compound, space group, functional, shear modulus [GPa], Young's modulus [GPa]
NaLuO2, R-3m, DFT-r2SCAN, 66, 162
As4 B1 Ga3, Pmn2_1, DFT-r2SCAN, 60, 145
Ba2 Te6 Y3, C2/m, r²SCAN+rVV10, 22, 55
O5 Os1 Tl2, P2_1/c, DFT-r2SCAN, 6, 16
La1 Mo1 O3, Pnma, r²SCAN+U, 69, 183
Se4 Sn1 Te8 Zn11, P1, r²SCAN+rVV10, 18, 48
Nb1 Sb4 Ti1 Zn2 Zr8, I-42m, r²SCAN+rVV10, 66, 169
ZrPtIn, P-62c, DFT-r2SCAN, 72, 186
Pt3Te8, R-3, DFT-r2SCAN, 33, 81
β-Li3PO4, Pmn21, DFT-r2SCAN, 46, 115
Au2 B8 Hf5, P-3m1, DFT-PBEsol, 145, 355
C3 La1 O1, P-3m1, r²SCAN+rVV10, 87, 222